{"compound": "amorphous HfO2 with 6.7 F per nm²", "system": "surface O atom (bonded to 2 Hf, and to O of the adsorbate; 2.3 Å below the adsorbate-free surface's top heavy atom) beside adsorbed atomic O, coverage 0.84 per nm²", "method": "r²SCAN+rVV10", "remark": "one small patch, and a learned potential made the glass; the surface is metastable, as it has a lower form; a bond of the surface opens", "distance from O to its nearest bonded Hf neighbour [Å]": 2.15, "max. O-Hf bond distance [Å]": 2.16, "bond length from surface O to adsorbate O [Å]": 1.47}